Calculated properties

With HSE06, we obtain for monoclinic Ta<sub>2</sub>NF<sub>7</sub> (C2/m, #12) a formation energy per atom of -2.9 eV per atom.
With r2SCAN, we obtain for Mg2WMoN4 (Pm) a formation energy per atom of -0.9 eV per atom.
With r2SCAN, we obtain for cubic Ta<sub>4</sub>SrNa<sub>3</sub>O<sub>12</sub> (Im-3, #204) a formation energy per atom of -3.0 eV per atom.
With r2SCAN, we obtain for tetragonal Al<sub>2</sub>Ir<sub>4</sub>CsGe<sub>2</sub> (P4/mmm, #123) a formation energy per atom of -0.5 eV per atom.
Calculations on tetragonal AgCuNb (P4/nmm, #129) with r2SCAN yield a formation energy per atom of 0.1 eV per atom.
With r2SCAN, we obtain for tetragonal Zn<sub>2</sub>CuNi<sub>5</sub>N (P4/mmm, #123) a formation energy per atom of -0.2 eV per atom.
Calculations on SrB2O4 (P21/c) with r2SCAN+rVV10 yield a formation energy per atom of -3.0 eV per atom.
Calculations on Mn7Pt24Bi (Pm-3m) with r2SCAN yield a formation energy per atom of -0.4 eV per atom.
With r2SCAN+rVV10, we obtain for monoclinic Na<sub>5</sub>TlC<sub>12</sub>(BH<sub>4</sub>)<sub>2</sub> (P2<sub>1</sub>/m, #11) a formation energy per atom of -0.2 eV per atom.
With r2SCAN, we obtain for SrSi4O9 (C2/m) a formation energy per atom of -3.1 eV per atom.
Calculations on orthorhombic InNi<sub>2</sub>La<sub>2</sub> (Cmmm, #65) with r2SCAN yield a formation energy per atom of -0.5 eV per atom.
Calculations on ScHf6N9 (P-31m) with r2SCAN yield a formation energy per atom of -1.8 eV per atom.
Calculations on tetragonal Sn<sub>4</sub>Sr<sub>2</sub>Ba<sub>3</sub>O<sub>13</sub> (P4/mmm, #123) with r2SCAN+rVV10 yield a formation energy per atom of -2.6 eV per atom.
With r2SCAN, we obtain for cubic Al<sub>6</sub>Mg<sub>4</sub>OS<sub>12</sub> (I-43m, #217) a formation energy per atom of -1.4 eV per atom.
Calculations on rhombohedral Th<sub>2</sub>GeTe (R-3m, #166) with PBEsol yield a formation energy per atom of -1.0 eV per atom.
With r2SCAN, we obtain for triclinic TiO(SO<sub>4</sub>)·H<sub>2</sub>O (P-1, #2) a formation energy per atom of -1.9 eV per atom.
Calculations on tetragonal NdOBr (P4/nmm, #129) with r2SCAN+rVV10 yield a formation energy per atom of -3.2 eV per atom.
Calculations on NbAgHg (Cmme) with r2SCAN yield a formation energy per atom of 0.1 eV per atom.
With r2SCANh, we obtain for trigonal CdP<sub>2</sub>Se<sub>3</sub> (P3, #143) a formation energy per atom of -0.3 eV per atom.
Calculations on CdSnP8O22 (P-1) with r2SCAN yield a formation energy per atom of -2.1 eV per atom.
With B3LYP, we obtain for triclinic K<sub>23</sub>InC<sub>12</sub>N<sub>24</sub> (P1, #1) a formation energy per atom of -0.5 eV per atom.
With r2SCAN+rVV10, we obtain for hexagonal Ta<sub>3</sub>SnS<sub>6</sub> (P6<sub>3</sub>22, #182) a formation energy per atom of -1.1 eV per atom.
Calculations on monoclinic VTlO<sub>3</sub> (P2<sub>1</sub>/m, #11) with r2SCAN+U+rVV10 yield a formation energy per atom of -1.9 eV per atom.
Calculations on tetragonal Zr<sub>5</sub>Np<sub>4</sub>C<sub>5</sub>N<sub>4</sub> (I4/mmm, #139) with r2SCAN yield a formation energy per atom of -1.2 eV per atom.